First-principles data

| crystal | space group | system | theory | remark | energy of substitution [eV] |
|---|---|---|---|---|---|
| triclinic S3 Sb2 | P-1 | Se dopant on a S site (site 1 of 6), substitution level 1/24 | HSE06+D3(BJ) | - | 0.31 |
| β-Ti3Au | Pm-3n | As substituting for Au, 1 in 8 | r2SCAN meta-GGA | - | -0.80 |
| GeS2 | I-42d | Au substituting for Ge, 1 in 10 | AM05 | doubtful: it includes the strain energy of another functional's geometry | 3.23 |
| Ca2IrRhGe4 | Amm2 | Al substituting for Ge (next to 1 Ge, 2 Ir and 1 Rh), 1 in 16 | SevenNet-l3i5 (machine-learned potential) | - | -0.34 |